formula & space group & system & method & remark & surface energy [J/m2] \\
\hline
TaAsTe(100) slab & #71 & 3.6 Å film & DFT (PBEsol) & - & 1.05 \\
AlAuLa(100) slab & #44 & 6.9 Å film & DFT (r2SCAN) & - & 1.22 \\
Ga6Sn & P4/nbm & (101) surface, 7.1 Å film & DFT (r2SCAN) & - & 0.48 \\
PdHfSb(010) slab & #62 & 10.9 Å film & r2SCAN+SOC & doubtful: it includes the strain energy of another functional's geometry & 1.15 \\
AuBaSbSe3(010) slab & #11 & 8.1 Å film & rev-vdW-DF2 & doubtful: it includes the strain energy of another functional's geometry & 0.32 \\
MnSc2Ge2(100) slab & #127 & 6.5 Å film & DFT (r2SCAN) & not the ground state & 1.64 \\
AgPd5Sc4(110) slab & #123 & 4.7 Å film & PET-OMat-S (machine-learned potential) & - & 1.08 \\
Ba2P(001) slab & #227 & 13.1 Å film & PET-OMAD-S (machine-learned potential) & - & 0.23 \\
AuMoZr2(110) slab & #123 & 7.2 Å film & DFT (r2SCAN) & - & 1.87 \\
CuPt2Hf(100) slab & #59 & 9.1 Å film & DFT (PBEsol) & - & 1.93 \\
Al3CoRhIr(110) slab & #99 & 8.3 Å film & HSEsol & doubtful: it includes the strain energy of another functional's geometry & 2.39 \\
MnPt7Ge2 & I4/mmm & (100) surface, 3.9 Å film & hybrid DFT (HSE06) & doubtful: it includes the strain energy of another functional's geometry & 1.70 \\
Pd4CaP2(001) slab & #136 & 3.7 Å film & rev-vdW-DF2 & doubtful: it includes the strain energy of another functional's geometry & 1.36 \\
Rb2Te5 & C2/m & (001) surface, 5.1 Å film & r2SCAN+rVV10 & - & 0.25 \\
AlPtY2(110) slab & #123 & 12.5 Å film & DFT (PBEsol) & - & 1.28 \\
Al4Ir5Hf(110) slab & #123 & 4.2 Å film & PET-OMat-S (machine-learned potential) & - & 2.09 \\
Zn3Mo(0001) slab & #194 & 15.5 Å film & DFT (PBEsol) & - & 1.88 \\
strontium dioxide (SrO2) & #71 & (010) facet, 10.9 Å film & DFT (PBEsol) & - & 0.82 \\
Pd6Ge2As & P-62m & (10-10) surface, 5.9 Å film & PET-OMat-S (machine-learned potential) & - & 1.21 \\
La5As4Bi(11-20) slab & #166 & 8.7 Å film & PET-OMat-S (machine-learned potential) & - & 0.93 \\
Al6Cu5Ni(010) slab & #65 & 12.3 Å film & MACE-MPA-0 (machine-learned potential) & - & 0.93 \\
RbK4CuSb2 & R-3m & (11-20) surface, 11.8 Å film & DFT (PBEsol) & - & 0.31 \\
TiFe2Si & Fm-3m & (110) surface, 9.9 Å film & DFT (PBEsol) & - & 2.97 \\
Zn3NiZr4(110) slab & #123 & 11.5 Å film & DFT (r2SCAN) & - & 1.74 \\
VRh3 & Pm-3m & (111) surface, 8.7 Å film & r2SCAN+D3(BJ) & - & 2.99 \\
AuNb8(110) slab & #139 & 20.5 Å film & hybrid DFT (HSE06) & doubtful: it includes the strain energy of another functional's geometry & 2.76 \\
IrCs3H6(110) slab & #225 & 9.5 Å film & DFT (r2SCAN) & - & 0.35 \\
Fe2NiP & I-4 & (110) surface, 12.5 Å film & DFT (LDA) & doubtful: it includes the strain energy of another functional's geometry & 2.14 \\
C1b RhMnSb(110) slab & - & 10.6 Å film & vdW-DF2 & doubtful: it includes the strain energy of another functional's geometry & 0.93 \\
LiBaGaP2 & C2/m & (110) surface, 7.6 Å film & PET-OMat-S (machine-learned potential) & - & 0.78 \\
scandium digermanide (ScGe2) & #63 & (001) facet, 7.6 Å film & HISS & doubtful: it includes the strain energy of another functional's geometry & 1.19 \\
SnCuCa(10-10) slab & #189 & 6.4 Å film & optB88-vdW & doubtful: it includes the strain energy of another functional's geometry & 1.14 \\